## a-InGaZnO4 surface at a coverage of 6.9 OH/nm², band of the Si-H stretch of SiH2 bonded to two O (the lower in wavenumber of 2 such; one mode per cell) at the reacting site after the step O-H* + O-SiH2(NEt2)* → (O)2SiH2* + HNEt2 (earlier: SiH2(NEt2)2 binds at O-H and loses NEt2 as HNEt2), cell area 1.2 nm²
rev-vdW-DF2 results
remark: such values missed their lab check in r2SCAN+rVV10; one small patch, and a learned potential made the glass; the product may have lower forms
harmonic frequency: 2043 cm^-1

## gaseous RuCp(SiH3)(CO), name: carbonyl(cyclopentadienyl)(silyl)ruthenium
G0W0@ωB97X-D3(BJ)//ωB97X-D3(BJ) results
remark: not checked against measurements
negative of the energy of occupied level 13 relative to vacuum, counted from the highest, degenerate levels grouped: 17.3 eV
negative of the energy of occupied level 14 relative to vacuum, counted from the highest, degenerate levels grouped: 17.9 eV
negative of the energy of occupied level 15 relative to vacuum, counted from the highest, degenerate levels grouped: 18.1 eV
negative of the energy of occupied level 16 relative to vacuum, counted from the highest, degenerate levels grouped: 18.4 eV
negative of the energy of occupied level 17 relative to vacuum, counted from the highest, degenerate levels grouped: 18.4 eV
negative of the energy of occupied level 18 relative to vacuum, counted from the highest, degenerate levels grouped: 22.9 eV

## a-Ga-Zn-O (cation ratio Ga:Zn = 1:5), Zn atom (bonded to 4 O; 2.52 Å from the defect) at interstitial H (charge +1; as a hydroxyl; nearest metals Zn at 2.5 Å, Zn at 2.5 Å, Zn at 2.6 Å, Zn at 2.8 Å and Zn at 2.9 Å)
DFT-r2SCAN results
remark: such values missed their lab check; a learned potential made the glass; includes a lasting rearrangement of the glass
zinc-67 quadrupolar coupling C_Q: 27.7 MHz
EFG asymmetry parameter η: 0.59

## standard-density a-SiO2 network prepared by the bond-switch technique, reaction Si-O + HBr → Si-Br + H-O of one molecule with one Si-O bond, one bond selected for low ETS, r = 1.62 Å, CN(attacked Si) = 4 O, CN(leaving O) = 2 Si, θ(Si–O–Si) = 122°
transition-state theory on r2SCAN+rVV10 results
remark: not checked against measurements; the glass is a bond-switching model; rough, as the saddle's unstable mode wasn't resolved; the attacked bond doesn't fully break; no tunnelling or back reaction
log₁₀ A (pre-exponential factor A in s⁻¹, with zero-point correction, 900 °C): 12.1

## O_i near the a-HfO2/a-InGaZn4O7 interface, interface 2, depth 0.3 Å (a-HfO2), coordinated by 1 O at charge +2 and by 1 Hf, 1 In, 1 Zn at charge -2
TASK results
remark: one site in one model; shallow levels aren't counted; includes a wider rearrangement of the stack; its depth differs with its charge
q(EF = E_VBM), a-InGaZn4O7: 2 e
equilibrium charge state at EF = EC in a-InGaZn4O7: -2 e

## antipolar Pbca polymorph of ZrO2 containing 6.25% lanthanum in its cation sublattice and 3.12% chlorine in its anion sublattice, stress-free, Zr30La2O62Cl2 SQS supercell, one configuration
DFT-PBEsol results
remark: not checked against measurements
computed E_gap (counting any defect levels): 3.51 eV

## NH2/NH-terminated β-Si3N4(0001) (6.0 and 6.0 nm⁻², respectively), reaction N-H* + W(NtBu)2(NMe2)2 → N-W(NtBu)(NHtBu)(NMe2)2* (addition across a double bond), 1.50 nm² supercell
HSE06-D3(BJ)//r2SCAN+rVV10 results
remark: not checked against measurements
energy of adsorption of the unreacted species (exothermic taken as negative): -0.92 eV
ΔE_rxn (separated reactants → product): 0.00 eV
reaction energy from infinitely separated reactants to the product, best site found: -0.31 eV

## Fe(110) with an adatom, reaction Fe(hfac)* → Fe(hfac)(g) at the added Fe atom (originally bonded to 4 Fe), 1.44 nm² cell
r2SCAN+rVV10 results
remark: not checked against measurements; another spin state is close in energy
energy to desorb the etch product: 5.22 eV

## non-crystalline In–Ga–Zn oxide with [In]:[Ga]:[Zn] = 1:4:1, In atom (neighbours O at 2.14, 2.14, 2.20, 2.22 and 2.31 Å; nearest metal Zn at 3.06 Å; 2.12 Å from the defect) at an O vacancy with one H 4.3 Å away (charge 0; as H on metal; the missing O was bonded to 3 Ga; the metals nearest to the vacant site are Ga at 1.7 Å, Zn at 2.0 Å, In at 2.1 Å, Ga at 3.1 Å and Zn at 3.4 Å)
LAK on r2SCAN geometries results
remark: a learned potential made the glass; this form is never the stable one in HSE06
integrated s spin density within the atom's PAW sphere: 0.030 electrons
p component of the local spin magnetization in the PAW sphere: 0.032 electrons
net spin of d character in the atom's projector augmented-wave sphere: 0.011 electrons

## reaction Al(iPr-amd)(CH3)2* → Al(iPr-amd)(CH3)* + CH3* on Al-terminated NiAl(100), iPr-amd: N,N'-diisopropylacetamidinate
harmonic transition-state theory on r2SCAN+rVV10//rev-vdW-DF2 results
remark: the same calculation in rev-vdW-DF2 missed its lab check on barriers
log10 of the forward rate coefficient in s⁻¹ at 200 °C: 8.0
log10 of the forward rate coefficient in s⁻¹ at 300 °C: 8.9
log10 of the forward rate coefficient in s⁻¹ at 400 °C: 9.5
log₁₀(k_−1/s⁻¹), reverse step, per site with θ = 1 for each reacting adsorbate, T = 300 °C: 1.0
log10 of the reactive sticking probability at 300 °C: 0.0

## ScAl intermetallic (space group Pm-3m), free-standing 3.02 nm thick (111) film, 31-layer slab, Al-terminated on both sides
DFT-r2SCAN results
remark: this method missed its lab check on elements' work functions
work function: 4.60 eV

## Zr adatom on free-standing monolayer 2H-MoTe2
DFT-HSE06 results
remark: the same atoms are lower as another defect; the spin is unsure; may be a broken-symmetry spin state; such sites, shapes and spins missed their lab check
μ_spin, net, at charge -1: 3 Bohr magnetons